Computed values

β-phase Si3N4(0001) with surface group densities of 6.0 nm⁻² (NH2) and 6.0 nm⁻² (NH), reaction N-SiH(NMe2)2* + NH3 → N-SiH(NH2)(NMe2)* + HNMe2 (co-reactant's ligand exchange; following N-H* + SiH(NMe2)3 → N-SiH(NMe2)2* + HNMe2; the grafted Si is bonded to one NH of the surface), 1.50 nm² surface cell | RPBE//r2SCAN+rVV10 (remark: r2SCAN+rVV10 missed its lab check on barriers) | activation energy from the adsorbed state 1.82 eV | ETS − E(separated reactants) 1.80 eV | Ea,rev (from adsorbed products) 1.82 eV
α-cristobalite SiO2(101) terminated by 4.9 non-geminal single silanol groups per nm², reaction O-Mo(NMe2)3* → O-MoH(NMe2)2* + MeN=CH2 (β-hydride elimination; following O-H* + Mo(NMe2)4 → O-Mo(NMe2)3* + HNMe2; the grafted Mo is bonded to one O of the surface), 1.63 nm² surface cell | rev-vdW-DF2//r2SCAN+rVV10 (remark: not checked against measurements) | activation energy 0.75 eV | Ea,rev (from adsorbed products) 0.30 eV
Si(100)-2×1:H, with a single H on every dimer atom, reaction RuCp2 → Ru(C5H5)* + C5H5* (with further changes of bonds, opening one of the surface's Si-Si bonds; RuCp2 = bis(cyclopentadienyl)ruthenium), 1.18 nm² supercell | optB88-vdW//r2SCAN+rVV10 (remark: r2SCAN+rVV10 missed its lab check on barriers; a higher saddle may lie on the way; other bonds change too; the saddle covers only part of the step) | activation barrier from the adsorbed state 2.35 eV | energy of the transition state with respect to the separated reactants 1.66 eV
bare amorphous HfO2, etch step CF3I(g) → CF3 (on 1 Hf and 1 O) + I (on 1 Hf) (CF3I breaking its C-I bond), 1.19 nm² cell | rev-vdW-DF2//r2SCAN+rVV10 (remark: not checked against measurements; one patch of a glass that a learned potential made) | activation energy from the adsorbed state 1.70 eV | ETS − E_separated reactants 0.93 eV | reverse activation energy 2.65 eV
Si0.5Ge0.5(100)-(2×1) with one H per dimer atom, etch step (*Ge)(*GeH)(*Si)SiF + HF(g) → (*Ge)(*Si)SiF2 + *GeH2 (HF breaking the Si-Ge dimer bond), site with one Si atom initially bonded to one F (1.61 Å), one Si (2.36 Å) and two Ge (2.39, 2.45 Å), 1.22 nm² surface cell | HSE06-D3(BJ)//r2SCAN+rVV10 (remark: r2SCAN+rVV10 missed its lab check on barriers; one random arrangement of the alloy) | activation energy from the adsorbed state 1.47 eV | ETS − E_separated reactants 1.14 eV | reverse activation energy 2.48 eV
clean TiN(100), reaction Ru(dmbd)(CO)3 → Ru(CO)3* + dmbd* (Ru(dmbd)(CO)3 = tricarbonyl(2,3-dimethylbutadiene)ruthenium) at a full inhibitor layer of acetic acid (bound by AcOH → C2H3O2* + ½ H2; 5.6 per nm²), 1.78 nm² supercell | rev-vdW-DF2//r2SCAN+rVV10 (remark: not checked against measurements; from a constrained structure, not a true saddle; its electronic state is in doubt) | activation barrier from the adsorbed state 4.47 eV
(110) surface of germanium with every outermost atom terminated by a single hydrogen atom, etch step (*Ge)(*GeH)2GeH + H2O(g) → (*Ge)(*GeH)2Ge(OH) + H2(g) (H2O replacing H), 1.36 nm² surface cell | HSE06-D3(BJ)//r2SCAN+rVV10 with a ωB97M-V cluster correction (remark: r2SCAN+rVV10 missed its lab check on barriers) | activation energy from the adsorbed state 1.99 eV | energy of the transition state with respect to the infinitely separated reactants 1.87 eV | Ea,rev (from adsorbed products) 1.89 eV | overall activation barrier including desorption (largest uphill energy difference from any state to a later one) 1.99 eV
a-Al2O3 with a surface OH coverage of 7.2 per nm², reaction O-H* + SiMe3(NMe2) → O-SiMe3* + HNMe2 (SiMe3(NMe2) = (dimethylamino)trimethylsilane), 1.11 nm² supercell | optB88-vdW//r2SCAN+rVV10 (remark: r2SCAN+rVV10 missed its lab check on barriers; a higher saddle may lie on the way; one patch of a glass that a learned potential made; the saddle may be that of another motion; the slab has a lower form) | activation barrier from the adsorbed state 0.76 eV | energy of the transition state with respect to the separated reactants -0.51 eV